YAgTe2 [P-421m], temperature: 600, bands: hse06, carriers: holes, doping: 19
functional: AMSET without the carriers' screening of phonons (r2SCAN's bands fitted to HSE06's, with spin-orbit coupling)
AMSET hole drift mobility at T = 600 K: 29 cm²/(V s)
μ$_h$ (AMSET, 600 K, second-best axis): 30 cm²/(V s)
fraction of hole scattering due to polar phonons in the pure crystal at 600 K: 98 %
1/τ$_{POP}$ (holes, pure crystal, 600 K): 135.6 per ps
μ$_h$ (p = 10¹⁹ cm⁻³, 600 K, AMSET): 26 cm²/(V s)
hole conductivity σ$_p$ from AMSET (10¹⁹ holes/cm³, 600 K): 42 S/cm

CuAu3Ga2Al2Te8 [P-4]
functional: AMSET without the carriers' screening of phonons (r2SCAN's bands fitted to HSE06's, with spin-orbit coupling)
AMSET hole drift mobility at T = 600 K: 54 cm²/(V s)
(S²σ)_max for hole doping (AMSET, T = 600 K): 16.7 μW/(cm K²)
AMSET-predicted Seebeck coefficient α at n$_h$ = 10¹⁹ cm⁻³ and T = 600 K: 336 μV/K
p-type zT_max at 600 K for an assumed κ$_{lat}$: 0.63
μ$_h$ (AMSET, 600 K, second-best axis): 50 cm²/(V s)
1/τ$_{POP}$ (holes, pure crystal, 600 K): 64.5 per ps

BaMgHgSb2 [Pnma], temperature: 600, bands: hse06, carriers: holes, doping: 19
functional: AMSET without the carriers' screening of phonons (r2SCAN's bands fitted to HSE06's, with spin-orbit coupling)
AMSET hole drift mobility at T = 600 K: 11 cm²/(V s)
μ$_h$ (AMSET, 600 K, second-best axis): 8 cm²/(V s)
fraction of hole scattering due to polar phonons in the pure crystal at 600 K: 96 %
1/τ$_{POP}$ (holes, pure crystal, 600 K): 200.8 per ps
μ$_h$ (p = 10¹⁹ cm⁻³, 600 K, AMSET): 11 cm²/(V s)
hole conductivity σ$_p$ from AMSET (10¹⁹ holes/cm³, 600 K): 18 S/cm

Sn$_5$Ag$_3$P$_6$ [No. 217], temperature: 600, bands: hse06, carriers: holes, doping: 19
functional: AMSET without the carriers' screening of phonons (r2SCAN's bands fitted to HSE06's, with spin-orbit coupling)
AMSET hole drift mobility at T = 600 K: 45 cm²/(V s)
μ$_h$ (AMSET, 600 K, second-best axis): 45 cm²/(V s)
fraction of hole scattering due to polar phonons in the pure crystal at 600 K: 86 %
1/τ$_{POP}$ (holes, pure crystal, 600 K): 47.0 per ps
μ$_h$ (p = 10¹⁹ cm⁻³, 600 K, AMSET): 40 cm²/(V s)
hole conductivity σ$_p$ from AMSET (10¹⁹ holes/cm³, 600 K): 64 S/cm